First-principles data

We ran r²SCAN+rVV10 on Cs3Ti2Cl9 (P63/mmc) and found that its mass per unit volume is 3.38 g/cm3, its E_hull (compound itself excluded from the hull) is -41 meV/atom and its cohesive energy of the solid is 3.96 eV/atom.

We ran r²SCAN+rVV10 on LaSeCl (Pnma, #62) and found that its net magnetic moment μ is 0.00 Bohr magnetons per atom.